Simulation summary

| Compound | Space group | System | Method | Remark | Result |
|---|---|---|---|---|---|
| ZrSiO4 | I41/amd | Ce on Si's site | r²SCAN with HSE06 band edges | a further charge may be stable; not checked against measurements | max. stable charge state q 2 e; lowest stable net charge -1 e |
| wurtzite AlN | P63mc | Hf on Al's site next to S on N's site, charge +1, spin 1/2, about Cs symmetry, nucleus: Al with 3 N at 1.85 to 1.86 Å and 1 S at 2.21 Å, 3.75 Å from the atom with the most spin, mean of 2 alike | PBEsol on HSE06 geometries | the isotropic part lacks core polarization | ²⁷Al isotropic hyperfine coupling constant 8.83 MHz; axial part b of the aluminum-27 hyperfine interaction (A∥ = A_iso + 2b) 1.18 MHz |
| wet-etch scission of the Si-N bond in the silicon oxynitride cluster Si(OSiH₃)₂(NH₂)-NHSiH₃ by HF plus H₃PO₄ | - | 3 further explicit waters, etchant at 1 mol/L, its parts already together, an alternative to the lowest path found, associative path | PBE0-D3(BJ)/SMD//B3LYP-D4 | this method missed its lab check; a structure keeps a stray imaginary mode; ωB97M-V's Si-N barriers are far below those from measured etch rates | maximum Gibbs energy rise from the reactants or any minimum to a later transition state at 25 °C 71.1 kJ/mol |
| bare, unpassivated (110) GaAs | - | Ta atom (bonded to 5 N, and to As of the surface) of intact adsorbed Ta(NMe2)5, coverage 0.74 per nm² | PBEsol ΔSCF on r²SCAN+rVV10 geometries | its lab check passed, but had no case like this; its calibration, in a metal, may not carry over; less sure for a transition metal in a compound | Ta 4f7/2 core-level binding energy (CLBE, from the surface's pre-adsorption vacuum level, aligned to one measured peak) 29.15 eV |
| amorphous In-Ga-Zn oxide (In:Ga:Zn = 3:2:1) | - | mean spectrum of 64 random O atoms, defect-free, 1 eV broadening, energy scale calibrated to ZnO's measured peak | r²SCAN with a full core hole | not checked against measurements; a learned potential made the glass | X-ray absorption cross section at the single peak of the oxygen K edge 0.90 Mb |
| a-InGaZnO (In:Ga:Zn = 1:4:1) | - | O atom (bonded to 3 Ga at 1.83 to 1.93 Å), defect-free, quenched sample 7 | HSE06 on r²SCAN geometries | such values missed their lab check; a learned potential made the glass | ¹⁷O NMR quadrupolar coupling parameter C_Q 6.29 MHz |
| monoclinic ZrO2 | P21/c | Hf on Zr's site next to Nb on Zr's site, charge -1, spin 1, about C1 symmetry, nucleus: Hf with 7 O at 2.06 to 2.25 Å, part of the defect, 4.06 Å from the atom with the most spin | HSE06 | hardly checked against measurements for such a metal; the isotropic part lacks core polarization | ¹⁷⁷Hf isotropic hyperfine parameter a_iso 2.46 MHz; axial part (A∥ − A_iso)/2 of the ¹⁷⁷Hf hyperfine tensor 0.26 MHz |
| HfO₂(1̄11) (monoclinic, fluorinated, 18.3 F/nm²) | - | recoil ejection of HfF from the surface, kick along the outward normal to the group HfF as a whole with ligands that it shared with its neighbours, which has 4 Hf-O, 3 Hf-F and 1 F-Hf bonds to the surface and whose Hf lies 2.72 Å below the highest atom, 1.31 nm² cell at 0 K, one trajectory after a recoil of 22.25 eV, the departing fragment being the kicked atoms with any ligands that hung on them, less any that have broken away | r²SCAN molecular dynamics | may be off, as the trajectory didn't conserve energy well | E⊥ of the departing fragment at 96.21 fs 8.27 eV; E⊥ of the departing fragment at 115.67 fs 5.73 eV; E⊥ of the departing fragment at 138.61 fs 3.47 eV; E⊥ of the departing fragment at 165.76 fs 3.60 eV; E⊥ of the departing fragment at 195.29 fs 3.97 eV; E⊥ of the departing fragment at 220.39 fs 3.38 eV |